According to r²SCAN, arsenic monoselenide [P2₁/c] has a magnetic moment of 0.00 μB per atom. According to r2SCAN+rVV10, Cd2ZnTe2Se [Cmc21] has a magnetic moment of 0.00 μB per atom. According to r²SCAN, LiKS₂O₇ [P1̄] has a magnetic moment of 0.00 μB per atom. According to r2SCAN+rVV10, Bi₂TeO₆ [Cmce] has a magnetic moment of 0.00 μB per atom. At the r²SCAN level, ZrHf₂C₃ [P3̄m1] shows a magnetic moment of 0.00 μB per atom. According to r²SCAN, Zr₄CuSe₈ [F4̄3m] has a magnetic moment of 0.00 μB per atom. According to r2SCAN+rVV10, PtYAs [P6₃/mmc] has a magnetic moment of 0.00 μB per atom. At the r2SCAN+rVV10 level, Fe₅B₆ [Cmmm] shows a magnetic moment of 0.82 μB per atom. At the HSE06 level, Ir₂Ti₆Sr₇NaO₂₄ [P1] shows a magnetic moment of 0.07 μB per atom. At the r²SCAN level, hafnon (hafnium(IV) silicate) shows a magnetic moment of 0.00 μB per atom. At the r²SCAN level, InAuSe₂ [I4̄2d] shows a magnetic moment of 0.00 μB per atom. According to r2SCAN+rVV10, KBa2Pd [P-3m1] has a magnetic moment of 0.00 μB per atom. At the r2SCAN+rVV10 level, Mg₉Si₅ [P6₃/m] shows a magnetic moment of 0.00 μB per atom. According to r²SCAN, ReCaSr₂O₆ [P2₁/c] (remark: the magnetic order is undecided) has a magnetic moment of 0.10 μB per atom. According to r²SCAN, Al₈Fe₄Hf [I4/mmm] has a magnetic moment of 0.48 μB per atom. At the r²SCAN level, In₂Ru₃W [Cmmm] shows a magnetic moment of 0.00 μB per atom. At the r²SCAN level, Ni₅P₂ [P6₃cm] shows a magnetic moment of 0.00 μB per atom. According to r2SCAN+U, CrHo₃O₆ [R3̄] (remark: 4f moments left out; the magnetic order is undecided) has a magnetic moment of 0.30 μB per atom. At the r2SCAN+rVV10 level, La₄TlTe₃ [I4/mmm] shows a magnetic moment of 0.00 μB per atom. At the r²SCAN level, Ba₂K₂Te₂O₉ [P6₃/mmc] shows a magnetic moment of 0.00 μB per atom. At the r²SCAN level, Rb3SbS3 [P213] shows a magnetic moment of 0.00 μB per atom. According to r²SCAN, Ne₆₃Li [Fm3̄m] (remark: the magnetic order is undecided) has a magnetic moment of 0.02 μB per atom. At the r²SCAN level, Ga₆NbZr [P4/mmm] shows a magnetic moment of 0.00 μB per atom. According to r²SCAN, AlFeU [Amm2] (remark: the magnetic order is undecided) has a magnetic moment of 0.33 μB per atom.